Simulation summary

optB88-vdW//r2SCAN+rVV10 predicts that the reaction [C11H19O2]* + Ru(tmm)(CO)3 → [C11H19O2]Ru(tmm)(CO)2* + CO (Ru(tmm)(CO)3 = tricarbonyl(trimethylenemethane)ruthenium) at a full inhibitor layer of 2,2,6,6-tetramethyl-3,5-heptanedione (enol) (bound by Hthd → C11H19O2* + ½ H2; 1.9 per nm²) on bare (0001) face of ruthenium (1.57 nm² cell) (remark: not checked against measurements; an unconfirmed saddle) has a transition-state energy relative to the separated reactants of 1.22 eV and an activation energy from the adsorbed state of 1.95 eV. optB88-vdW//r2SCAN+rVV10 predicts that the reaction [C4H12NSi]* + Ru(C6H6)(chd) → [C4H12NSi]Ru(C6H6)* + chd (Ru(C6H6)(chd) = (benzene)(1,3-cyclohexadiene)ruthenium) at a full inhibitor layer of bis(dimethylamino)dimethylsilane (bound by SiMe2(NMe2)2 + H* → SiC4H12N* + C2H7N; 2.1 per nm²), less one molecule per cell, on amorphous SiO2 with 4.1 OH per nm² (1.45 nm² cell) (remark: not checked against measurements; a spectator ligand has slipped on or left its metal; an unconfirmed saddle; one patch of a glass that a learned potential made; the reference layer relaxed to a lower form; the slab has a lower form) has a transition-state energy relative to the separated reactants of 1.55 eV and an activation energy from the adsorbed state of 2.64 eV. RPBE//r2SCAN+rVV10 predicts that the etch step (*N)2(*NH)Si(SH) + HF(g) + H2O(g) → (*N)2(*NH)SiF + H2O(g) + H2S(g) (HF replacing SH, with H2O as the proton's relay) on β-Si3N4(0001) with 6.0 NH2 and 6.0 NH per nm² (1.50 nm² cell) (remark: r2SCAN+rVV10 missed its lab check on barriers; a barrierless path may exist; a higher saddle may lie on the way) has a transition-state energy relative to the separated reactants of 1.39 eV and a backward barrier from the surface-bound products of 2.44 eV.